First-principles data

Formula; Symmetry; System; Method; Remark; Result
substitution of Si by Co at the coincidence interface formed by the Si-terminated (111) surface of CoSi2 and the (0001) surface of Ti; -; substituting on the most open Si site, one antisite atom per 0.86 nm², matched at 7:12 surface cells, rotated by 10.9°, Ti strained by -2.2% and -2.2%; r2SCAN meta-GGA; "not checked against measurements; an idealized interface, with no sites tried inside the Ti; the partner has distorted; the host has moments that may be an artifact; the interface was relaxed in a higher electronic state"; segregation energy from a substitutional site in bulk CoSi2 (negative if bound) -0.13 eV
OH-terminated amorphous HfO2 (6.7 OH nm⁻²); -; "reaction O-H* + HfCp(NMe2)3 → O-Hf(C5H5)(NMe2)2* + HNMe2 (HfCp(NMe2)3 = (cyclopentadienyl)tris(dimethylamido)hafnium) at a full inhibitor layer of 2,2,6,6-tetramethyl-3,5-heptanedione (enol) (bound by Hthd + OH* → C11H19O2* + H2O; 1.7 per nm²), 1.19 nm² cell, gas at 10 Pa"; transition-state theory on optB88-vdW//r2SCAN+rVV10; "not checked against measurements; from a constrained structure, not a true saddle; one patch of a glass that a learned potential made; the final products' energy is unknown; with estimated vibrations"; "log10 of the net rate per site in s⁻¹, ignoring competing reactions (150 °C) -48.7; log10 of the net rate per site in s⁻¹, ignoring competing reactions (250 °C) -40.8; log10 of the net rate per site in s⁻¹, ignoring competing reactions (350 °C) -35.4"
F2 on Ir(111) precovered with 0.25 ML O in fcc sites, (2×2) cell; -; coverage 0.98 per nm², reacted: split into 2 × F (on Ir), 1 F-F bond opened; r2SCAN+rVV10; not checked against measurements; reactive adsorption energy from the gas (negative if exothermic) -5.51 eV
amorphous Si3N4 with 4.3 NH2 and 4.3 NH per nm²; -; (dimethylamino)dimethyl(3,3,3-trifluoropropyl)silane adsorbed, 1.16 nm² cell; r2SCAN+rVV10; "one patch of a glass that a learned potential made; the slab has a lower form"; "shortest distance from the molecule's N to the surface's H 2.18 Å; shortest distance from the molecule's F to the surface's H 2.12 Å; net Bader charge of the adsorbed molecule -0.03 e"
polar orthorhombic (Pca21) Hf0.5Zr0.5O2 with Ca on 3.12% of the cation sites and compensating vacancies on 1.56% of the O sites; -; (111) film at 0% biaxial strain, one quasi-random Zr16Hf15CaO63 cell, single domain, axis 1 the long one and 3 along the polarization as counted from fluorite; r2SCAN+rVV10; not checked against measurements; "piezoelectric constant e33 -1.37 C/m²; piezoelectric constant e31 -1.28 C/m²; piezoelectric constant e32 -1.60 C/m²; piezoelectric constant e15 -0.19 C/m²; piezoelectric constant e24 0.65 C/m²"
clean (111)-oriented copper surface; -; one impact of a neutral 50 eV Ar atom, incident along the normal, aimed at a point 0.1 Å from the highest Cu atom, on a line that passes 0.10 Å from Cu at the top and 1.36 Å from Cu 2.1 Å below the top, slab at 0 K, depths below the host's highest atom, negative above it; r2SCAN molecular dynamics; one trajectory, not a mean; "distance from the projectile to its nearest atom (at 31.4 fs) 2.58 Å; distance from the projectile to its nearest atom (at 44.1 fs) 2.85 Å; distance from the projectile to its nearest atom (at 58.1 fs) 3.24 Å; distance from the projectile to its nearest atom (at 70.9 fs) 3.68 Å; distance from the projectile to its nearest atom (at 83.8 fs) 4.18 Å"
gas-phase dissociation AlMe2(OPh)⁺ → AlMe2⁺ + OPh; -; -; ωB97M-V//ωB97X-D3(BJ); not checked against measurements; dissociation energy at 0 K 2.66 eV
aqueous cleavage of the Ge-Ge bond of Ge(GeH3)(OH)2-GeH3 (a cluster model of germanium) by F⁻ with NH4⁺; -; 3 further explicit waters, etchant at 1 mol/L, its parts already together, associative path; ωB97M-V/SMD//B3LYP-D4; "this method missed its lab check; ωB97M-V's barriers for Ge and SiGe are far above those from measured etch rates"; "gas-phase electronic part of the Gibbs energy barrier at 25 °C 37.3 kJ/mol; continuum solvation part of the Gibbs energy barrier at 25 °C 29.7 kJ/mol; zero-point part of the Gibbs energy barrier at 25 °C -6.6 kJ/mol; thermal enthalpy part of the Gibbs energy barrier at 25 °C -1.4 kJ/mol; entropic (-TΔS) part of the Gibbs energy barrier at 25 °C 58.3 kJ/mol"
bismuth-doped 4H-SiC (P6_3mc) with [Bi_Si] = 7.6×10²⁰ cm⁻³ (1.56% of that sublattice); -; periodic array of neutral dopants, site beside 4 C (quasi-cubic), at the undoped r2SCAN lattice, site symmetry 3m, no spin-orbit coupling; HSE06 on r2SCAN geometries; "not checked against measurements; another form is close in energy, and other methods may prefer it; one dopant per cell can't show mixed charge states"; number of free carriers per dopant in the host's bands 0.00
L12 TaRh3; Pm-3m; r2SCAN structure; DFT (PBEsol); -; "ballistic conductance per area (across the (001) plane) 0.779 ×10¹⁵ S/m²; ballistic conductance per area (across the (110) plane) 0.753 ×10¹⁵ S/m²; ballistic conductance per area (across the (111) plane) 0.765 ×10¹⁵ S/m²"
AlH2Br* dissociation to AlHBr* + H* on the (110) face of the γ phase of TiAl, Al-terminated; -; -; rev-vdW-DF2; this method missed its lab check; energy of the transition state relative to the gas-phase reactant -2.02 eV
CH3OH* → CH2OH* + H* on Mo(110) precovered with 2.7 CH2CHCH2/nm²; -; 1.12 nm² cell; r2SCAN+rVV10//rev-vdW-DF2; not checked against measurements; reaction energy (each species adsorbed separately) -0.49 eV
gas-phase ligand exchange between TiBr4 and SiH2Cl2 to form TiBr3Cl and SiH2BrCl; -; -; transition-state theory with Eckart tunneling on PW6B95-D3(BJ)//ωB97X-D3(BJ); not checked against measurements; "log10 of the rate constant in cm³ molecule⁻¹ s⁻¹ (100 °C, high-pressure limit) -28.1; log10 of the rate constant in cm³ molecule⁻¹ s⁻¹ (200 °C, high-pressure limit) -25.2; log10 of the rate constant in cm³ molecule⁻¹ s⁻¹ (300 °C, high-pressure limit) -23.3; log10 of the rate constant in cm³ molecule⁻¹ s⁻¹ (400 °C, high-pressure limit) -21.9"
gas-phase reaction ReCp(CO)2(CNMe) → ReCp(CO)2 + CNMe; -; CNMe: methyl isocyanide; r2SCAN-D4//PBE0-D3(BJ); not checked against measurements; bond dissociation enthalpy at 298 K 300.7 kJ/mol
hydroxylated α-Al2O3(0001) with 15.3 bridging OH/nm²; -; "reaction O-H* + O-SiCl3* → (O)2SiCl2* + HCl (later ligand exchange; following O-H* + SiCl4 → O-SiCl3* + HCl; the grafted Si is bonded to one O of the surface), 1.37 nm² cell"; rev-vdW-DF2//r2SCAN+rVV10; not checked against measurements; "reaction energy (to the separated products) 0.80 eV; reaction energy (to the separated products, at the best site found) 0.53 eV; reaction energy (to the adsorbed products, before desorption) 0.30 eV; desorption energy of the gaseous product 0.50 eV"
unsupported (111) nanosheet comprising 8 cationic layers of orthorhombic Pca21-Hf0.5Zr0.5O2; -; polar axis c, Hf and Zr in alternate planes, with 4 × (O replaced by 2 F) on each face per 45 Å² cell; LDA on r2SCAN+rVV10 geometries; "not checked against measurements; includes the effect of the field from its faces' net charge"; "excess energy per surface area (mean of both faces, relative to the crystal and free HF and H2O at 0 K) -0.848 J/m²; energy relative to the bulk monoclinic (P21/c) phase and free HF and H2O at 0 K -106.8 meV per cation; energy change from the bare film (per O replaced by 2 F, taking up HF and giving off H2O, negative if favorable) -1.793 eV"
bare Ru(0001) following nitrogen adsorption, 4.0 × 10¹⁴ cm⁻² N added; -; reaction N(g) → N(surface), 0.76 nm² cell; rev-vdW-DF2//r2SCAN+rVV10; r2SCAN+rVV10 missed its lab check; mean reaction energy (from zero up to this coverage) -6.26 eV
amorphous Ga2O3; -; O atom (neighbours Ga at 1.91 Å (which has 4 O), Ga at 1.91 Å (4 O), Ga at 1.99 Å (5 O), Ga at 2.23 Å (5 O)), defect-free, quenched sample 3, 1 eV broadening, energy scale calibrated to ZnO's measured peak; LAK with a full core hole on r2SCAN geometries; "not checked against measurements; a learned potential made the glass"; "peak cross-section of the O K-edge absorption (1st of 3 peaks) 1.37 Mb; peak cross-section of the O K-edge absorption (2nd of 3 peaks) 0.95 Mb; peak cross-section of the O K-edge absorption (3rd of 3 peaks) 0.41 Mb"
gas-phase reaction GaCl2(NSi2H6) → GaCl2 + NSi2H6; -; NSi2H6: disilylamido; CCSD(T)//PBE0-D3(BJ); not checked against measurements; bond dissociation enthalpy at 298 K 398.3 kJ/mol
reduced-density amorphous InGaZnO4 (ρ = 4.75 g cm⁻³); -; "O atom (bonded to 1 In and 2 Zn; 2.97 Å from the defect) at an O vacancy holding one H (charge +1; as H on metal; the missing O was bonded to 1 Ga and 3 Zn; nearest metals Ga at 1.7 Å, Zn at 2.0 Å, Zn at 2.3 Å, Zn at 2.6 Å and Ga at 3.8 Å)"; r2SCAN meta-GGA; "not checked against measurements; a learned potential made the glass; without the cell's charged background, about 0.2 eV higher per unit of positive charge; with the core hole its sign may differ"; "initial-state O 1s binding-energy shift (relative to its element's mean in the defect-free film) -0.17 eV; initial-state O 1s binding-energy shift (relative to the same atom without the defect) 0.27 eV"
HCl* dissociation to Cl* and H* on the Co/Si-terminated CoSi2(110) surface; -; -; RPBE//rev-vdW-DF2; not checked against measurements; reaction energy (each species adsorbed separately) -0.92 eV
a-In–Ga–Zn–O with cation ratio In:Ga:Zn = 5:1:6; -; "Zn atom (bonded to 4 O; 3.59 Å from the defect) at interstitial H (charge -1; as H on metal; nearest metals Zn at 1.7 Å, Zn at 1.8 Å, Zn at 2.7 Å, Zn at 3.1 Å and Zn at 3.2 Å)"; r2SCAN meta-GGA; "such values missed their lab check; a learned potential made the glass; usually not the lowest form at this charge"; "quadrupole coupling C_Q of ⁶⁷Zn 18.6 MHz; field-gradient asymmetry η 0.30"
ZrAu3; Pmmn, no. 59; r2SCAN structure, axes a < c < b; r2SCAN + SOC + Boltzmann transport with a constant mean free path; not checked against measurements; "transverse orbital magnetoresistance Δρ/ρ (averaged over three axes, with field times mean free path at 100 T nm) 1.9 %; transverse orbital magnetoresistance Δρ/ρ (averaged over three axes, with field times mean free path at 1000 T nm) 46 %; longitudinal orbital magnetoresistance Δρ/ρ (averaged over three axes, with field times mean free path at 100 T nm) 0.79 %; longitudinal orbital magnetoresistance Δρ/ρ (averaged over three axes, with field times mean free path at 1000 T nm) 14 %"
wurtzite Al0.75Sc0.25N with Be on 4.17% of the cation sites and O on 4.17% of the anion sites; -; stress-free, one quasi-random Al34Sc12Be2N46O2 cell; HSE06 hybrid DFT; the same calculation in r2SCAN+rVV10 missed its lab check; "optical permittivity perpendicular to c 4.52; optical permittivity along c 4.73"
amorphous SiO2 network; -; one CO2 molecule, at one cell's lowest site, centred 2.98 Å from the nearest atom of the undisturbed glass, closest contact O to O 2.85 Å; PBE0-D3(BJ) on r2SCAN+rVV10 geometries; "not checked against measurements; a learned potential made the glass"; solution energy (from the free gas, negative if bound) -0.35 eV
orthorhombic Ni3Sb; -; with the a axis shorter than b; r2SCAN meta-GGA; not checked against measurements; "ballistic conductance per area (across the (001) plane) 0.858 ×10¹⁵ S/m²; ballistic conductance per area (across the (100) plane) 0.975 ×10¹⁵ S/m²; ballistic conductance per area (across the (010) plane) 0.743 ×10¹⁵ S/m²; ballistic conductance per area (across the (110) plane) 0.922 ×10¹⁵ S/m²; ballistic conductance per area (across the (101) plane) 0.959 ×10¹⁵ S/m²; ballistic conductance per area (across the (011) plane) 0.796 ×10¹⁵ S/m²"
bare (111)-oriented rhodium surface; -; reacted H2Se (split into Se (on Rh) and 2 × H (on Rh)), coverage 1.01 per nm²; r2SCAN on r2SCAN+rVV10 geometries; other products may be lower; work function with the adsorbate 5.10 eV
LaNiSi; I4_1md, no. 109; r2SCAN structure; LAK; -; "product ρλ of resistivity and mean free path (constant mean free path, along a) 17.3 ×10⁻¹⁶ Ω m²; product ρλ of resistivity and mean free path (constant mean free path, along c) 31.4 ×10⁻¹⁶ Ω m²; product ρλ of resistivity and mean free path (constant mean free path, from the conductivity's mean over directions) 20.4 ×10⁻¹⁶ Ω m²"
diamond (Fd-3m) with 0.781% of the C atoms replaced by N (1.4×10²¹ cm⁻³); -; periodic array of neutral dopants, at the undoped r2SCAN lattice, site symmetry 3m, no spin-orbit coupling; HSE06 on r2SCAN geometries; "not checked against measurements; other states lie between the host-like edges"; "computed change in the band gap on doping (between the host-like band edges) -0.056 eV; computed gap between the doped cell's filled and empty bands (at the sampled k-points) 2.091 eV"
Co-doped polar orthorhombic ZrO2 (Pca2₁) with Co on 6.25% of cation sites and charge-compensating vacancies on 3.12% of O sites; -; stress-free, one quasi-random Zr30Co2O62 cell, uniform polarization reversal with oxygen crossing the cation planes, through Pbcm; r2SCAN+rVV10; not checked against measurements; "switching barrier 118.0 meV per formula unit; energy of the reversed state relative to the start, with the dopants left in place 0.1 meV per formula unit; spontaneous polarization (half the charge switched along c) 64.8 μC/cm²"
aqueous cleavage of the Si-O bond of SiF3-OPO(OH)2 (a cluster model of phosphosilicate glass) by HF with H3O⁺; -; 3 further explicit waters, etchant at 1 mol/L, its parts already together, associative path; B3LYP-D4/C-PCM; this method missed its lab check; Gibbs energy rise at 25 °C (between the two points that set ωB97M-V's barrier) 22.9 kJ/mol
platinum (111) surface with adsorbed CN; -; 1.29 nm² cell; RPBE//rev-vdW-DF2; -; "mean formation energy per adsorbate (10.9 per nm², against CH4(g), NH3(g) and H2(g)) 3.85 eV; mean formation energy per adsorbate (14.8 per nm², against CH4(g), NH3(g) and H2(g)) 4.36 eV"